HfZn₂Al (space group #123) by r2SCAN → stiffness matrix element C11 208 GPa, stiffness matrix element C12 70.9 GPa, stiffness matrix element C13 70.7 GPa, stiffness matrix element C33 196 GPa, stiffness matrix element C44 87.8 GPa, stiffness matrix element C66 96.2 GPa